1. HfO2/SiO2 on Si(001), added Sb atom (bonded to 1 O at 2.01 Å and 2 Si at 2.54 to 2.56 Å; 0.3 Å into the Si from the Si/SiO2 interface at the channel's upper face) at a Si dangling bond (backed by two Si and one O) with Sb in place of the Si (charge 0; 0.3 Å into the Si from the Si/SiO2 interface at the channel's upper face) in a stack: DFT-HSE06 (remark: one small model of the interface) ground-state intrinsic atomic orbital charge q_IAO of Sb 0.61 e